Simulation summary

Formula	Symmetry	experiment	Functional	Heat of formation [eV/atom]
La9MgIn2	#123	-	r²SCAN	-0.27
C6H14N4	C2/c	-	r2SCAN+rVV10	-0.07
YRh2IrC	P4/mmm	-	r²SCAN	-0.48
KTa2Te4	#12	-	r2SCAN+rVV10	-0.61
(NH4)2CrO4	#12	formation enthalpy = -1152 kJ/mol, or -0.796 eV/atom (298 K)	r2SCAN+rVV10	-0.97
Ag2ReBr6	#148	-	r2SCAN+rVV10	-0.43
SrMgAg4	#216	-	r²SCAN	-0.17
Rh3PdZn4	#123	-	r²SCAN	-0.50
Mg2NiPt	#139	-	r²SCAN	-0.53
PaRuZn2	P21/m	-	r²SCAN	-0.43
C8H18I4Si2	#2	-	r2SCAN+rVV10	-0.22
Ni2Rh2Zn	C2/m	-	r²SCAN	-0.11
C6H16Cl2N4O10	#14	-	r2SCAN+rVV10	-0.37
TlBa2SbS5	#36	-	r2SCAN+rVV10	-1.31
CeGdCu2O2Se2	#99	-	r²SCAN	-2.15
MoRh4Pt4	#139	-	r²SCAN	-0.20